Simulation summary

- SiGeS4 [P21]: r2SCAN meta-GGA (remark: doubtful: it includes the strain energy of another functional's geometry) enthalpy of mixing ΔH_mix from the P21/c end members SiS2 and GeS2 0.160 meV atom⁻¹